First-principles data

[PBEsol] BBr₂KO₃Zn₂ [R32, No. 155]: average electron effective mass = 0.43 m_e
[PBEsol] double perovskite Ba₂O₆WZn: average electron effective mass = 1.44 m_e
[r2SCAN+SOC] AsBaBrMg [P4/nmm, No. 129]: average electron effective mass = 0.34 m_e
[PBEsol] CdPb₂S₂Se [P3̄m1, No. 164]: average electron effective mass = 0.25 m_e
[r2SCAN+SOC] K₂PtS₂ [Cmc2₁, No. 36]: average electron effective mass = 0.77 m_e
[mBJ] Al₂AsP [R3m, No. 160]: average electron effective mass = 0.36 m_e
[rVV10] Zr2SnS5Se [P3m1]: average electron effective mass = 0.55 m_e
[PBEsol] S₂Sc₂Te [Immm, No. 71]: average electron effective mass = 0.51 m_e
[SG4] LiCd2GaS4 [I-42m]: average electron effective mass = 0.21 m_e
[r2SCAN] Al₄AsInSb₄ [R3m, No. 160] (remark: doubtful: the gap is so narrow that the bands may be inverted): average electron effective mass = 0.10 m_e
[PBEsol] HfAuGa [F-43m]: average electron effective mass = 0.36 m_e
[HISS] AgAs₂CuGa₄Te₄ [C222, No. 21]: average electron effective mass = 0.09 m_e
[LDA] CsORb [F4̄3m, No. 216]: average electron effective mass = 0.33 m_e
[PBEsol] Pb₄Se₂Te₃Zn [R3m, No. 160] (remark: doubtful: the gap is so narrow that the bands may be inverted): average electron effective mass = 0.17 m_e
[PBEsol+D3(BJ)] Li4H2O2BrCl [Pm]: average electron effective mass = 0.47 m_e
[PBEsol] BiK₂LaSe₄ [P2/m, No. 10] (remark: doubtful: two programs disagree under PBEsol): average electron effective mass = 0.34 m_e